Simulation summary

- loss of one F atom from adsorbed SiH2F2 to the surface, forming SiH2F* and F*, on Si-terminated MoSi2(112) in the tetragonal phase: harmonic transition-state theory on r2SCAN+rVV10//rev-vdW-DF2 (remark: the same calculation in rev-vdW-DF2 missed its lab check on barriers) log10(k_f/s⁻¹) at 200 °C 3.5, log10(k_f/s⁻¹) at 300 °C 4.9, log10(k_f/s⁻¹) at 400 °C 5.9, 300 °C reverse rate constant per site at unit coverages, log10(k/s⁻¹) -3.3, log10 of the reactive sticking coefficient at 300 °C -8.1
- the reaction CH2C* → CHC* + H* on Mo(110): harmonic transition-state theory on RPBE//rev-vdW-DF2 (remark: the saddle is mainly another motion than the bond's breaking) log10(k_f/s⁻¹) at 200 °C 11.3, log10(k_f/s⁻¹) at 300 °C 11.5, log10(k_f/s⁻¹) at 400 °C 11.7, 300 °C reverse rate constant per site at unit coverages, log10(k/s⁻¹) 3.5